With rev-vdW-DF2, we obtain for the band of the S-H stretch of weakly hydrogen-bonded SH bonded to Mo (one mode per cell) at the reacting site after the step O-MoOCl3* + H2S → O-MoOCl2(SH)* + HCl (earlier: MoOCl4 binds at O-H and loses Cl as HCl) on alpha-cristobalite SiO2 (101) surface carrying 4.9 × 10¹⁴ single silanols/cm² (A_cell = 1.6 nm²) (remark: the product may have lower forms) a d_avg of the bonds involved in the stretching mode of 1.362 Å.